First-principles data

Calculations on TaWS₂Se₂ (space group P3m1) (biaxial ε∥ = +2%, (0001) plane) with rVV10 yield an electronic density of states near the Fermi level (within about 0.2 eV) of 0.480 states/eV per atom, a strain energy per atom of 11.08 meV atom⁻¹ and a mean biaxial stress (tension positive) of 4.182 GPa.

Calculations on Ti₅NbC₃ (space group P31m) with PBEsol yield an electronic density of states near the Fermi level (within about 0.2 eV) of 0.862 states/eV per atom.

Calculations on NiCu (space group Pm-3m) with PBEsol yield an electronic density of states near the Fermi level (within about 0.2 eV) of 1.635 states/eV per atom, an average Fermi velocity of 1.865 10⁵ m/s, a spin polarisation near the Fermi level of -41.18 % and a highest spin magnetic moment among all atomic sites of 0.176 μ_B.

Calculations on Ba2ZnCd3Ge4 (space group C222) (on the lattice of Ba2MgCd3Ge4) with r2SCAN+SOC (remark: doubtful) yield an electronic density of states near the Fermi level (within about 0.2 eV) of 0.296 states/eV per atom.

Calculations on NbPdGe (space group P-62m) with HSE06 yield an electronic density of states near the Fermi level (within about 0.2 eV) of 0.556 states/eV per atom.

Calculations on Ca₄AuGa (space group P4/mmm) with r2SCAN+SOC yield an electronic density of states near the Fermi level (within about 0.2 eV) of 0.633 states/eV per atom.

Calculations on NiRhF₆ (space group R-3) with PBEsol+SOC yield an electronic density of states near the Fermi level (within about 0.2 eV) of 0.757 states/eV per atom, a highest spin magnetic moment among all atomic sites of 1.688 μ_B and a largest orbital moment magnitude on any atom of 0.140 μ_B.

Calculations on Mg₂Co₃Ga (space group R-3m) (biaxial ε∥ = +2%, (0001) plane) with PBEsol+SOC yield an electronic density of states near the Fermi level (within about 0.2 eV) of 0.946 states/eV per atom, a highest spin magnetic moment among all atomic sites of 1.318 μ_B and a largest orbital moment magnitude on any atom of 0.095 μ_B.

Calculations on PtPd₂Cu (space group P4/mmm) with HSEsol yield an electronic density of states near the Fermi level (within about 0.2 eV) of 0.662 states/eV per atom, an average Fermi velocity of 5.230 10⁵ m/s, a G_VRH of 60.14 GPa, a VRH-averaged elastic modulus E of 164.9 GPa, a C11 of 264.5 GPa and a C12 of 165.3 GPa.

With SG4, we obtain for BaLaZn₄ (space group P6/mmm) an electronic density of states near the Fermi level (within about 0.2 eV) of 0.873 states/eV per atom.

Calculations on LaNiAl₃ (space group I-4m2) (same cell size and shape as LaNiGa₃) with AM05 yield an electronic density of states near the Fermi level (within about 0.2 eV) of 0.555 states/eV per atom.

With BEEF-vdW, we obtain for Ti₄ZnCoN₂ (space group Amm2) ((010)-plane biaxial strain: +2.4%, cell clamped out of plane) an electronic density of states near the Fermi level (within about 0.2 eV) of 0.647 states/eV per atom.

Calculations on Zr₂Hf₂CoIrSi₄ (space group C222) (same cell size and shape as Zr₂Ta₂CoIrSi₄) with HSE06 yield an electronic density of states near the Fermi level (within about 0.2 eV) of 0.374 states/eV per atom, a spin polarisation near the Fermi level of 12.66 % and a highest spin magnetic moment among all atomic sites of 1.741 μ_B.

With SCAN, we obtain for Mo₃IrPt₂ (space group P4/mmm) an electronic density of states near the Fermi level (within about 0.2 eV) of 0.650 states/eV per atom.

Calculations on GaSnSb (space group P-3m1) (+3% uniaxial strain parallel to [1-100]) with optB86b-vdW yield an electronic density of states near the Fermi level (within about 0.2 eV) of 0.058 states/eV per atom, a strain energy per atom of 4.545 meV atom⁻¹ and an axial stress under uniaxial loading (tensile positive) of 1.609 GPa.

Calculations on Lu₂In₂S (space group R-3m) with HISS yield an electronic density of states near the Fermi level (within about 0.2 eV) of 0.430 states/eV per atom.